{"formula": "CaSi2B2O8", "sg": "P-1", "case": "(001) surface, ending in O over 2 O, from the bulk band edges", "xc": "DFT (r2SCAN)", "electron affinity [eV]": 1.5}
{"formula": "tetragonal Al5Ir4Pt", "sg": "No. 123", "case": "(001) face, half a plane of Pt termination above Al", "xc": "DFT (r2SCAN)", "surface energy per unit area [J/m2]": 1.8}
{"formula": "TixZr1−xS2 (x = 0.641)", "sg": "No. 164", "case": "random solid solution", "xc": "hybrid DFT (HSE06)", "conduction band edge near k = (0, 0.35, 0.33) relative to the VBM [eV]": 1.23}
{"formula": "2H-AlCuO2", "sg": "No. 194", "case": "V_Al center", "xc": "hybrid DFT (HSE06)", "(−2/−3) charge transition level above the VBM [eV]": 1.26, "(−2/−3) charge transition level below the CBM [eV]": 2.23}
{"formula": "orthorhombic HgSe2Zn", "sg": "No. 33", "case": "Zn_Hg center, in the growth limit that most favours this defect", "xc": "r2SCAN+rVV10 with HSE06 band edges", "defect formation energy of the 0 charge state for EF at the valence band edge [eV]": 0.04}
{"formula": "hexagonal Mg12Sr2Zn7", "sg": "No. 174", "case": "V_Mg^0 center, 3j site at (0.39, 0.21, 0), Mg-rich conditions", "xc": "DFT (r2SCAN)", "remark": "ends as Zn on Mg's site beside a vacancy of Zn", "formation enthalpy [eV]": 0.4}
{"formula": "CHf2Tl MAX phase", "case": "(10-11) face, Tl termination above Hf and C", "xc": "DFT (r2SCAN)", "vacuum work function [eV]": 3.8}
{"formula": "triclinic P4RuSi4", "sg": "No. 1", "case": "(101) face, half a plane of P termination above P and Si, from the bulk band edges", "xc": "DFT (r2SCAN)", "IP [eV]": 5.8}
{"formula": "trigonal BaCa2MgO8Si2", "sg": "No. 147", "case": "K_Ba center", "xc": "r2SCAN with HSE06 band edges", "remark": "further charges may be stable", "number of unpaired electrons per defect of charge 0": 1, "number of unpaired electrons per defect of charge -1": 0.00}
{"formula": "orthorhombic CaLu2O4", "sg": "No. 62", "case": "Ca_i center", "xc": "r2SCAN with HSE06 band edges", "remark": "further charges may be stable", "number of unpaired electrons per defect of charge +2": 0.00, "number of unpaired electrons per defect of charge +1": 1}
{"formula": "cubic Cd3HgSe4", "sg": "No. 215", "case": "Se_Cd center", "xc": "r2SCAN+rVV10 with HSE06 band edges", "(+2/+1) charge transition level above the VBM [eV]": 0.23, "(+2/+1) charge transition level below the CBM [eV]": 0.84, "(+1/0) charge transition level above the VBM [eV]": 0.40, "(+1/0) charge transition level below the CBM [eV]": 0.66}
{"formula": "LiSi2B", "sg": "P42/nmc", "case": "(101) surface, ending in Li over 2 Si", "xc": "DFT (r2SCAN)", "out-of-plane displacement of outer lithium atoms (positive away from the slab centre) [Å]": 0.04}
{"formula": "scheelite-type BaMoO4", "sg": "No. 88", "case": "(001) face, 2 O termination above BaMo, from the bulk band edges", "xc": "hybrid DFT (HSE06)", "IP [eV]": 8.0}
{"formula": "BaAgSb", "sg": "P63/mmc", "case": "Te on Sb's site", "xc": "hybrid DFT (HSE06)", "(+1/0) charge transition level above the VBM [eV]": 0.51, "(+1/0) charge transition level below the CBM [eV]": 0.00}
{"formula": "VNi3Al2", "sg": "P4/mmm", "case": "Al and V on each other's sites, charge: 0", "xc": "DFT (r2SCAN)", "antisite pair formation energy (nearby sites) [eV]": 0.26}
{"formula": "tetragonal BPSi2", "sg": "No. 122", "case": "(001) face, 2 Si termination above BP and, on the other side, BP termination above 2 Si", "xc": "DFT (r2SCAN)", "avg. surface energy γs [J/m2]": 1.81, "surface LUMO depth below the bulk conduction band minimum [eV]": 0.44, "mean tensile surface stress τ (in-plane average) [N/m]": 1.6}